{"compound": "SiO2(101) (α-cristobalite, 4.9 single silanols/nm²)", "system": "band of the O-H stretch of OH bonded to Hf (the 2nd highest in wavenumber of 3 such; one mode per cell) at the reacting site before the step Hf-O-H* + Ti(OMe)4 → Hf-O-Ti(OMe)3* + MeOH (earlier: HfCl4 binds at O-H and loses Cl as HCl, then H2O replaces the grafted group's Cl with OH, releasing HCl (three times)), cell area 1.6 nm²", "method": "rev-vdW-DF2", "⟨d⟩ of the stretching bonds [angstrom]": 0.969}
{"compound": "F⁻ attack on a WO2(OH)-OWO2OH cluster representing WO3 with W–O bond rupture in aqueous medium", "system": "3 additional explicit waters, etchant concentration 1 mol/L, via initial coordination of the entering group to the metal", "method": "ωB97M-V/C-PCM//B3LYP-D4", "remark": "this method missed its lab check; includes the metal's uptake of water; the metal may hold too few waters; forms with a further bridge, which can be much lower, were left out", "relative Gibbs energy of the pre-reactive complex (25 °C, separated reactants as zero) [kJ mol⁻¹]": -89.0, "Gibbs free energy of the first transition state (W-F bond formation) relative to the separated reactants at 25 °C [kJ mol⁻¹]": -87.2, "G(intermediate) − G(separated reactants) at 25 °C (bond intact, new non-aqua ligand on the metal) [kJ mol⁻¹]": -119.3, "ΔG(separated reactants → product complex) at 25 °C [kJ mol⁻¹]": -94.9}
{"compound": "W2C (ditungsten carbide)", "space_group": "P-31m", "system": "Re diffusion by exchange with a vacancy, W-site substitutional–vacancy pair, vacancy also on the W site", "method": "r2SCAN meta-GGA", "Bader charge on Re in the most stable configuration [e]": 0.38, "magnetic moment of Re in the lowest-energy state [Bohr magnetons]": 0, "relaxation volume in the lowest-energy state [Å3]": -4.8, "shortest Re-C distance in the lowest-energy state [angstrom]": 2.07}
{"compound": "gas-phase dissociative ionization e⁻ + In(NMe2) → In + NMe2⁺ (rearranged) + 2 e⁻", "method": "PBE0-D3(BJ)//ωB97X-D3(BJ)", "remark": "not checked against measurements", "reaction threshold energy from thermochemistry at 0 K [eV]": 8.25}
{"compound": "HfO2, tetragonal, S.G. P42/nmc, cation sites 3.12% Al and 3.12% V", "system": "unstressed, disorder represented by a single Hf30AlVO64 quasirandom cell", "method": "r2SCAN+rVV10", "remark": "this method missed its lab check; the tetragonal cell is distorted, and is tetragonal only on average", "relative energy with respect to the ferroelectric Pca2_1 phase [meV per formula unit]": 26.8}
{"compound": "adsorbate-free W(110)", "system": "band of the W-O stretch of O bonded to Mo and three W (mixed with the Mo-O stretch of O bonded to Mo and three W; the 2nd highest in wavenumber of 3 such; 2 modes per cell) at the reacting site after the step MoO2Cl* → MoO2* + Cl* (earlier: MoO2Cl2 dissociates at its bond to Cl), cell area 1.1 nm²", "method": "rev-vdW-DF2", "remark": "not checked against measurements; other bonds also changed, which the equation doesn't show; the product may have lower forms", "infrared band strength per cell for out-of-plane polarisation [km/mol]": 0.6}
{"compound": "TaN", "space_group": "P-62m", "system": "interstitial P, another low site, P takes a site of N and pushes that atom out, P next to 5 Ta and 3 N, host N displaced off the lattice sites, 0.19 Å from the nearest ideal N site", "method": "r2SCAN+rVV10 on rescaled r2SCAN geometries", "remark": "not checked against measurements; the small cell strains the interstitial, raising its energy", "relative energy above the r2SCAN lowest-energy site, where P has 5 N and 5 Ta nearest neighbors and host N atoms are relaxed off their lattice sites, no ZPE [eV]": 0.14}
{"compound": "α-quartz GeO2", "space_group": "P3121", "system": "interstitial Pd, in the lowest form on its migration path", "method": "HSE06 hybrid DFT", "remark": "a rival form or path lies close; not checked against measurements", "algebraically smallest eigenvalue of Pij, the elastic dipole tensor, in the 0 charge state (positive if the crystal expands) [eV]": 2.2, "intermediate eigenvalue of the elastic dipole tensor in charge state 0 (positive for lattice expansion) [eV]": 3.8, "highest principal component of the elastic dipole tensor, P_max (charge state 0, positive for expansion of the host) [eV]": 8.2}
{"compound": "NH2/NH-terminated β-Si3N4(0001) (6.0 NH2 nm⁻², 6.0 NH nm⁻²)", "system": "band of the Si-N stretch of NH2 bonded to Hf and Si (4 modes per cell) at the reacting site before the step N-H* + N-HfCl3* → (N)2HfCl2* + HCl (earlier: HfCl4 binds at N-H and loses Cl as HCl), cell area 1.5 nm²", "method": "DFT (PBEsol)", "remark": "such values missed their lab check in r2SCAN+rVV10", "intensity-weighted harmonic frequency ΣI_iω_i/ΣI_i [cm^-1]": 785}
{"compound": "aqueous-phase scission of the aluminum–phosphorus bond in Al(OH)2(H2O)-PH2 (a molecular model for AlP) by HBr", "system": "route starting with metal binding of the new group, in 1 M pre-associated etchant with 3 extra explicit solvent waters", "method": "ωB97M-V/C-PCM//B3LYP-D4", "remark": "this method missed its lab check; in ωB97M-V/SMD it lies below a neighboring minimum, so is no barrier from that side; includes the metal's uptake of water; the metal may hold too few waters", "free energy of the third transition state (Al-P bond breaking) with respect to the isolated reactants at 25 °C [kJ mol⁻¹]": -74.3}
{"compound": "a single Hf adatom at a close-packed step of fcc Co(100)", "method": "r2SCAN+rVV10", "remark": "the adatom is metastable, as it's lower once it enters or rearranges the surface", "relative energy of the lower-edge step site (terrace = 0) [eV]": -0.970}
{"compound": "the reaction CH2F2* → CHF2* + H* on Rh(100)", "method": "r2SCAN+rVV10//rev-vdW-DF2", "remark": "not checked against measurements", "reaction energy at infinite separation of the adsorbed species [eV]": -0.48}
{"compound": "an O vacancy near the interface of monoclinic ZrO2(001) on amorphous SiO2", "system": "1.8 Å into the monoclinic ZrO2 from interface 2, at a site bonded to 3 Zr", "method": "TASK", "remark": "one site in one model; the same calculation in HSE06 missed its lab check", "defect level (+1/0) measured from the valence band edge of monoclinic ZrO2 [eV]": 3.84, "defect level (0/-1) measured from the valence band edge of monoclinic ZrO2 [eV]": 4.79, "defect level (-1/-2) measured from the valence band edge of monoclinic ZrO2 [eV]": 4.81}
{"compound": "Cl-for-O substitution in amorphous Ga-Zn oxide with 1 Ga to every 5 Zn", "system": "on a fourfold-coordinated O site with Zn neighbors at 1.96, 2.00, 2.02 and 2.03 Å in the defect-free host", "method": "r2SCAN meta-GGA", "remark": "a learned potential made the glass; not checked against measurements; one site in one model", "Fermi level, counted upwards from the conduction band minimum, at which the ion takes two electrons and parts into a neutral O vacancy and a distant ion (charge +1) [eV]": 0.62}
{"compound": "adsorbed SiI2CH3 on Sc–Si-terminated ScSi(010) (lattice constants ordered c < a < b)", "method": "optB88-vdW//rev-vdW-DF2", "remark": "the same calculation in rev-vdW-DF2 missed its lab check; some starts fell apart, so it may be short-lived", "formation energy referenced to gas-phase CH4, SiH4, HI and H2 [eV]": -3.85}
{"compound": "gaseous C2F5I", "system": "name: pentafluoroiodoethane", "method": "G0W0@ωB97X-D3(BJ)//ωB97X-D3(BJ)", "EB of occupied level 7 (numbered from the HOMO, degenerate levels grouped) [eV]": 17.6, "EB of occupied level 8 (numbered from the HOMO, degenerate levels grouped) [eV]": 18.6, "EB of occupied level 9 (numbered from the HOMO, degenerate levels grouped) [eV]": 20.0}
{"compound": "Si (silicon)", "space_group": "Fd-3m", "system": "substitutional Cu on the Si site at the 30° Shockley partial dislocation, Burgers vector 1/6⟨112⟩, line along ⟨110⟩, glide plane (111), core structure: glide set, with its core atoms paired along the line, one defect per 15.4 Å of line", "method": "r2SCAN meta-GGA", "remark": "this method missed its lab check", "defect–dislocation binding energy for q = -1, positive for attraction [eV]": 1.32, "defect–dislocation binding energy for q = 0, positive for attraction [eV]": 1.22}
{"compound": "LaLuO3 in its perovskite form", "system": "film orientation: (110), biaxial strain: 0%, space group: P-1, axes: pseudocubic with a ≤ b, single domain, fixed strain, 0 K", "method": "DFT (PBEsol)", "remark": "not checked against measurements", "lowest principal value of the static dielectric constant κ": 27.1, "second-largest eigenvalue of the total (electronic + ionic) dielectric tensor": 30.6, "largest principal static dielectric constant": 38.1}
{"compound": "NiI* + * → Ni* + I* on Al-terminated NiAl(100), with * a surface site", "method": "RPBE//rev-vdW-DF2", "Ea from the adsorbed reactant [eV]": 0.28}
{"compound": "AlAs(110), otherwise clean", "system": "reaction SiH3* → SiH2* + H* (decomposition of an adsorbed fragment; the group's H moves to a surface Al atom that is two bonds from its site, and its Si atom bonds to a surface As atom that is three or more bonds from its site) at two bonded surface atoms (Al-SiH3 and As-H), 1.36 nm² supercell", "method": "r2SCAN+rVV10", "saddle-point distance R(H···Al) of the bond formed in the reaction [angstrom]": 1.74, "saddle-point distance R(Si···As) of the bond formed in the reaction [angstrom]": 2.89, "saddle-point distance R(Si···H) of the bond broken in the reaction [angstrom]": 1.97, "lower limit of the transition-state imaginary vibrational frequency [cm^-1]": 365}
{"compound": "CH2CHC on Si-terminated Mo5Si3(110)", "method": "r2SCAN+rVV10//rev-vdW-DF2", "remark": "the same calculation in rev-vdW-DF2 missed its lab check", "ΔE_form (ref. CH4(g) and H2(g)) [eV]": 3.26}
{"compound": "V2N (divanadium nitride)", "space_group": "P-31m", "system": "Ta diffusion by exchange with a vacancy, replacing vanadium, with a vanadium-site vacancy as its partner", "method": "RPBE on r2SCAN geometries", "remark": "not checked against measurements", "solute–vacancy binding enthalpy at 0 K (positive when the pair is bound) [eV]": 0.19}
{"compound": "clean germanium (001) surface with a 2×1 reconstruction", "system": "reaction P(SiH3)3(g) → P(SiH3)2* + SiH3* (dissociative adsorption; the two halves go to facing atoms of two dimer rows) at whichever two nearby dimer atoms give the lowest path (bare Ge and bare Ge), 2.56 nm² surface cell", "method": "r2SCAN+rVV10", "ZPE shift of the forward reaction barrier, from the adsorbed state [eV]": 0.00, "ΔE_ZPE of the TS with respect to the separated reactants [eV]": 0.01, "zero-point correction to E_ads before reaction [eV]": 0.01, "change in zero-point energy from the separated reactants to the product [eV]": 0.01}
{"compound": "amorphous In2O3", "system": "O atom (bonded to 3 In; 3.26 Å from the defect) at interstitial H (charge -1; as a hydroxyl; nearest metals In at 2.5 Å, In at 2.6 Å, In at 2.8 Å, In at 2.9 Å and In at 3.3 Å)", "method": "LAK on r2SCAN geometries", "remark": "such values missed their lab check; a learned potential made the glass; it may ionize in a larger cell; metals trap two of the electrons, and in HSE06 such forms are almost never as stable as charge +1", "nuclear quadrupole coupling constant C_Q of ¹⁷O [MHz]": 4.67}